Relaxed structures from a DFT study of SiO2 (P41212); α-cristobalite structure, in tension along [110]

They can include metastable forms, forms that only their symmetry keeps from distorting, and reference structures, such as a clean host or a free molecule. Many lattices were held, and may come from another functional.

The crystal (SiO2), relaxed in RPBE with its tensile strain held at 35% and its other strains free:
{"group": "C222_1", "cell": {"a": 6.755, "b": 9.802, "c": 6.751}, "sites": [["O", "8c", 0.1246, 0.3747, 0.1246], ["O", "8c", 0.1254, 0.1246, 0.3745], ["Si", "4a", 0.2496, 0.5, 0], ["Si", "4b", 0, 0.2497, 0.25]]}

The crystal (SiO2), relaxed in RPBE with its tensile strain held at 37.5% and its other strains free:
{"group": "C222_1", "cell": {"a": 6.722, "b": 9.984, "c": 6.719}, "sites": [["O", "8c", 0.1248, 0.375, 0.1249], ["O", "8c", 0.1253, 0.125, 0.3748], ["Si", "4a", 0.2498, 0.5, 0], ["Si", "4b", 0, 0.2499, 0.25]]}

The crystal (SiO2), relaxed in RPBE with its tensile strain held at 40% and its other strains free:
{"group": "C222_1", "cell": {"a": 6.696, "b": 10.165, "c": 6.688}, "sites": [["O", "8c", 0.125, 0.125, 0.3749], ["O", "8c", 0.1251, 0.375, 0.125], ["Si", "4a", 0.2499, 0, 0.5], ["Si", "4b", 0, 0.2501, 0.25]]}

The crystal (SiO2), relaxed in RPBE with its tensile strain held at 42.5% and its other strains free:
{"group": "C222_1", "cell": {"a": 6.672, "b": 10.347, "c": 6.67}, "sites": [["O", "8c", 0.1244, 0.1252, 0.8753], ["O", "8c", 0.1256, 0.3751, 0.6254], ["Si", "4a", 0.2494, 0, 0], ["Si", "4b", 0, 0.2504, 0.75]]}

The crystal (SiO2), relaxed in RPBE with its tensile strain held at 45% and its other strains free:
{"group": "C222_1", "cell": {"a": 6.655, "b": 10.528, "c": 6.646}, "sites": [["O", "8c", 0.1243, 0.1252, 0.3753], ["O", "8c", 0.1258, 0.3755, 0.1255], ["Si", "4a", 0.2492, 0, 0.5], ["Si", "4b", 0, 0.2506, 0.25]]}

The crystal (SiO2), relaxed in RPBE with its tensile strain held at 47.5% and its other strains free:
{"group": "C222_1", "cell": {"a": 6.644, "b": 10.71, "c": 6.637}, "sites": [["O", "8c", 0.1239, 0.3746, 0.6244], ["O", "8c", 0.1261, 0.1241, 0.874], ["Si", "4a", 0.2488, 0.5, 0.5], ["Si", "4b", 0, 0.2491, 0.75]]}

The crystal (SiO2), relaxed in RPBE with its tensile strain held at 50% and its other strains free:
{"group": "C222_1", "cell": {"a": 6.629, "b": 10.891, "c": 6.627}, "sites": [["O", "8c", 0.1244, 0.1253, 0.3753], ["O", "8c", 0.1257, 0.3755, 0.1256], ["Si", "4a", 0.2493, 0, 0.5], ["Si", "4b", 0, 0.2505, 0.25]]}

The crystal (SiO2), relaxed in RPBE with its tensile strain held at 52.5% and its other strains free:
{"group": "C222_1", "cell": {"a": 6.617, "b": 11.073, "c": 6.619}, "sites": [["O", "8c", 0.125, 0.3749, 0.625], ["O", "8c", 0.1251, 0.1248, 0.8748], ["Si", "4a", 0.25, 0.5, 0.5], ["Si", "4b", 0, 0.2499, 0.75]]}

The crystal (SiO2), relaxed in RPBE with its tensile strain held at 55% and its other strains free:
{"group": "C222_1", "cell": {"a": 6.607, "b": 11.254, "c": 6.611}, "sites": [["O", "8c", 0.125, 0.1255, 0.3753], ["O", "8c", 0.1253, 0.3754, 0.1255], ["Si", "4a", 0.2499, 0, 0.5], ["Si", "4b", 0, 0.2501, 0.25]]}

The crystal (SiO2), relaxed in RPBE with its tensile strain held at 50% and its other strains free:
{"group": "C222_1", "cell": {"a": 5.995, "b": 10.891, "c": 7.044}, "sites": [["O", "8c", 0.1477, 0.327, 0.1185], ["O", "8c", 0.1581, 0.0948, 0.3416], ["Si", "4a", 0.2437, 0.5, 0], ["Si", "4b", 0, 0.2301, 0.25]]}

The crystal (SiO2), relaxed in RPBE with its tensile strain held at 48.75% and its other strains free:
{"group": "C222_1", "cell": {"a": 6.636, "b": 10.801, "c": 6.634}, "sites": [["O", "8c", 0.1248, 0.1251, 0.3751], ["O", "8c", 0.1253, 0.3753, 0.1253], ["Si", "4a", 0.2497, 0, 0.5], ["Si", "4b", 0, 0.2503, 0.25]]}

The crystal (SiO2), relaxed in RPBE with its tensile strain held at 48.75% and its other strains free:
{"group": "C222_1", "cell": {"a": 6.628, "b": 10.801, "c": 6.659}, "sites": [["O", "8c", 0.126, 0.3791, 0.128], ["O", "8c", 0.1263, 0.1294, 0.3757], ["Si", "4a", 0.2486, 0.5, 0], ["Si", "4b", 0, 0.2511, 0.25]]}
